DFT results

orthorhombic NbVB$_4$ (Immm) was studied in r2SCAN, where its states at the Fermi level equals 0.28 per eV per atom.

Within r2SCAN, hexagonal LaYIn (P6$_3$/mmc) is found to have a states at the Fermi level of 0.94 per eV per atom.

cubic Na$_3$AsSe$_3$ (P2$_1$3) was studied in r2SCAN with spin–orbit coupling, where its r2SCAN gap with the coupling equals 2.29 eV.

trigonal La$_2$Co$_4$GaAl (P$\bar{3}$m1) was studied in r2SCAN, where its states at the Fermi level equals 0.57 per eV per atom.

orthorhombic LaNiGe$_2$ (Cmmm) was studied in r2SCAN, where its electrons per atom (filled shells, La 5d) equals 2.2, its band centre from the Fermi level (filled shells, La 5d) equals -2.71 eV, its electrons per atom (filled shells, La 4f) equals 0.2, its band centre from the Fermi level (filled shells, La 4f) equals -1.80 eV, its electrons per atom (filled shells, Ni 3d) equals 8.9 and its band centre from the Fermi level (filled shells, Ni 3d) equals -2.20 eV.

Within r2SCAN, cubic Sc$_4$IrAg (F$\bar{4}$3m) is found to have a field gradient Vzz (Ag) of -3.08 ×10²¹ V/m² and a field gradient's asymmetry (Ag) of 0.00.

Within r2SCAN, the 119Sn Mössbauer resonance in tetragonal Y$_2$Rh$_5$SnSi$_2$ (P4/mbm) is found to have an isomer shift against CaSnO3 or SnO2 (Sn) of 1.51 mm/s, a quadrupole splitting (Sn) of -0.46 mm/s, a field gradient Vzz (Sn) of 5.59 ×10²¹ V/m² and a field gradient's asymmetry (Sn) of 0.00.

tetragonal CaLa$_2$Rh$_4$As$_3$ (P$\bar{4}$m2) was studied in r2SCAN, where its field gradient Vzz (Ca) equals 3.23 ×10²¹ V/m², its field gradient's asymmetry (Ca) equals 0.00, its quadrupole coupling size (Ca) equals 3.18 MHz, its highest NQR line (Ca) equals 0.682 MHz, its field gradient Vzz (La) equals -6.20 ×10²¹ V/m² and its field gradient's asymmetry (La) equals 0.73.